First-principles data

Task: estimate the DFT-PBEsol result for a neutral As self-interstitial (As_i) in ordered In0.5Ga0.5As (space group P-4m2, #115) (24-site supercell).
Answer: max. displacement of host atoms 1.347 Å

Q: What does MACE-MPA-0 (machine-learned potential) give for Al2InGaTe2Se2 (space group C2)?
A: The largest normal-mode wavenumber at the simulation cell's Brillouin-zone center is 318.4 cm⁻¹.

Task: estimate the revPBE result for a neutral Sb vacancy (V_Sb) in ordered In0.5Ga0.5As0.5Sb0.5 (space group R3m, #160) (28-site supercell) (remark: doubtful: the moment doesn't fit the electron count, so bands are partly filled on this k-mesh).
Answer: net spin magnetic moment per cell 0.536 μ_B and max. atomic spin moment m_s 0.076 μ_B

Q: What does HSE03 give for MnMgK2F6 (space group C2/m, #12)?
A: The total magnetic moment per atom is 0.50 μB per atom.

Q: What does DFT-PBEsol give for a (010)-oriented PdPtSe4 surface (space group P21/c, #14) (8.9 Å slab)?
A: The theoretical minimum direct band gap is 0.448 eV.

Q: What does DFT-PBEsol give for a (11-20) surface slab of yttrium orthoaluminate (thickness ≈ 8 Å, indices referred to the ordered cell, Se substituted for the outermost O)?
A: The E_vac − E_VBM is 6.94 eV.

Q: What does DFT-PBEsol give for a neutral In-on-As antisite in InAl2P2As (space group P3m1) (54-atom cell)?
A: The mean outward NN displacement Δr around the defect is 0.136 Å and the max. displacement of host atoms is 0.159 Å.

Q: What does DFT (LDA) give for a (100)-oriented SnSi2CGe2 surface (space group Imm2, #44) (5.6 Å slab)?
A: The electron work function is 4.99 eV.

Q: What does HSE06@PBE give for an isolated sheet of ordered Mo0.5W0.5S2 (space group Cm, #8) (thickness of 3 layers) (remark: doubtful)?
A: The E_vac − E_VBM is 5.28 eV.

Q: What does r²SCAN+D3(BJ) give for ordered Hf0.75Zr0.25S1.25Se0.75 (space group Cm, #8)?
A: The unit cell dimension a is 24.91 Å, the cell length b is 3.686 Å and the cell parameter along the c axis is 6.384 Å.

Measurements on HfO2 (phase not stated) find an electron affinity of 2.5 eV.
Q: What does DFT-PBEsol give for the (010) surface of monoclinic HfO2 (space group P21/c) (7.7 Å film)?
A: The conduction band minimum below the vacuum level is 1.81 eV.

Q: What does DFT-r2SCAN give for Hg at the Zn position (Hg_Zn) (site 3 of 3) in Zn3Mg3S5Se (space group P3m1, #156) (substituted fraction x = 1/9)?
A: The theoretical widest band gap in the vicinity of the Fermi level is 1.975 eV and the theoretical gap between the highest occupied and lowest unoccupied levels is 1.975 eV.

Experimentally, Mg0.5Zn0.5O (alloy) has a band gap of 4.5 eV (film).
Task: estimate the HSE06+D3(BJ) result for ordered Mg0.5Zn0.5O (space group P3m1, #156).
Answer: theoretical band-gap energy 3.53 eV

Task: estimate the PBE+D3(BJ) result for As at the S position (As_S) (site 4 of 4) in MoW2TaS8 (space group P-6m2, #187) (substituted fraction x = 1/24).
Answer: average DOS within approximately ±0.4 eV of the Fermi level 0.207 states/eV per atom

Task: estimate the DFT-PBEsol result for neutral O in an interstitial position (O_i) in Mo6SbS8 (space group R-3, #148) (30-site supercell).
Answer: average DOS within approximately ±0.4 eV of the Fermi level 0.339 states/eV per atom

Task: estimate the SevenNet-l3i5 (machine-learned potential) result for a sheet of Hf4S4Te3Se.
Answer: formation energy from the elements -1.28 eV/atom

Q: What does DFT-PBE give for Al at the Hf position (Al_Hf) in hafnium silicate (space group F-43m, #216) (substituted fraction x = 1/4)?
A: The net spin magnetic moment per cell is 1 μ_B and the max. atomic spin moment m_s is 0.085 μ_B.

Q: What does DFT-PBEsol give for a (001) surface slab of SnNiAu (around 12 angstroms thick, outermost tin swapped out for indium)?
A: The average distance from each atom to its closest neighbor is 2.654 Å, the vertical distance between the top and bottom atoms is 9.819 Å and the distance from a substituted site to the nearest host atom in the film is 2.698 Å.

Task: estimate the DFT-PBE result for O at the N position (O_N) in ordered Sc0.5Al0.5N (space group R-3m, #166) (substituted fraction x = 1/14).
Answer: unit cell dimension a 3.047 Å, cell parameter along the c axis 14.87 Å, doped-site bond distance d_avg, averaged over the 6 nearest neighbours 2.211 Å and change in average atomic volume -0.323 %

Task: estimate the HSE06@PBE result for an isolated sheet of ordered MoS1.5Se0.5 (space group Cm, #8) (thickness of 2 layers).
Answer: theoretical minimum direct band gap 1.783 eV

Task: estimate the PBE+D3 result for ordered Sn0.5GeSi1.5N4 (space group C2, #5).
Answer: theoretical widest band gap in the vicinity of the Fermi level 2.436 eV and theoretical gap between the highest occupied and lowest unoccupied levels 2.436 eV

Task: estimate the DFT-PBE result for an isolated sheet of BiSbS3.
Answer: E_vac − E_VBM 6.00 eV

In the lab, TiO2 (phase not stated) shows a band gap of 3.0 eV (298 K).
Task: estimate the DFT-PBE result for titanium dioxide (space group Pnma, #62).
Answer: theoretical band-gap energy 3.08 eV

Task: estimate the WC result for ordered AlSb0.5As0.25P0.25 (space group P-42m, #111).
Answer: largest normal-mode wavenumber at the simulation cell's Brillouin-zone center 376.0 cm⁻¹ and Al4As3P–Al4Sb3P mixing energy (P-43m endmembers as reference) 19.10 meV/atom

Task: estimate the PBE+U result for a (10-10)-oriented delafossite CuInO2 surface (5.8 Å slab).
Answer: surface energy γ 1.33 J m⁻²

Q: What does DFT-PBE give for a neutral La-on-Ba antisite in Ba2LaCu2TaO8 (space group P4/mmm) (28-atom cell)?
A: The mean outward NN displacement Δr around the defect is -0.073 Å and the max. displacement of host atoms is 0.146 Å.

Task: estimate the DFT-PBE result for Fe2AlCo3 (space group P-3m1, #164).
Answer: crystallographic density D_x 7.549 g/cc, average distance from each atom to its closest neighbor 2.453 Å, unit cell dimension a 4.022 Å, cell parameter along the c axis 4.954 Å, average distance from Al to its 8 nearest neighbors 2.479 Å and average distance from Fe to its 8 nearest neighbors 2.463 Å

Q: What does TPSS give for an isolated sheet of ordered SnS0.5Se1.5 (space group Cm, #8) (thickness of 3 layers) (remark: doubtful)?
A: The conduction band minimum below the vacuum level is 5.15 eV.

Task: estimate the PET-MAD-S 1.6 (machine-learned potential) result for HfTiSi4 (space group Amm2) (remark: without LO-TO splitting).
Answer: maximum zone-center phonon frequency (no LO-TO splitting) 459 cm⁻¹

Q: What does DFT-PBEsol give for the (11-20) surface of CuPt-ordered Ga2AsSb (space group R3m) (6.3 Å film) (remark: doubtful)?
A: The average DOS within approximately ±0.2 eV of the Fermi level is 0.072 states/eV per atom.

Task: estimate the HSE06@PBE result for a (11-20)-oriented magnesium germanium nitride surface (space group R3m, #160) (6.4 Å slab).
Answer: E_vac − E_VBM 5.94 eV

Q: What does DFT-PBE give for the (001) surface of InI (space group Cmcm) (7.0 Å film)?
A: The E_vac − E_VBM is 5.26 eV.